Simulation summary

- HfZr4Zn (space group P4/mmm): DFT (LDA) DOS near E$_{F}$ (about ±0.2 eV) 1.124 states/eV per atom
- Pd$_{2}$BaSb$_{2}$ (space group No. 139), +3.6% uniaxial strain along [100]: DFT (LDA) DOS near E$_{F}$ (about ±0.2 eV) 0.403 states/eV per atom, strain energy 9.721 meV/atom, uniaxial normal stress (compression negative) 3.619 GPa
- AlIn$_{2}$N$_{2}$Sb (space group No. 164): PET-OMat-S (machine-learned potential) cell volume per atom 15.8 A^3/atom
- SnMnMg (space group No. 129), spins alternating (100) planes: DFT-PBEsol ρ$_{calc}$ 5.649 g/cm3, average nearest-neighbor distance ⟨d$_{NN}$⟩ 2.767 Å
- Sn$_{3}$Ge$_{2}$Si$_{7}$ (space group No. 8), +2.4% uniaxial strain along [001]: DFT-PBEsol calculated VBM–CBM gap 0.00 eV
- LaIn2BiSe4 (space group P2/m), +2.4% biaxial strain in the (010) plane: LAK cell volume per atom 34.2 A^3/atom
- rhombohedral MoLu$_{6}$O$_{12}$: rMS-RPBEl directional harmonic mean hole mass ⟨1/m$_{h}$*⟩⁻¹ 2.077 m₀
- SnTeS$_{4}$ (space group No. 2), P-1 order with 50% unlike pairs: rev-vdW-DF2 energy relative to the C2/m ordering -5.698 meV/atom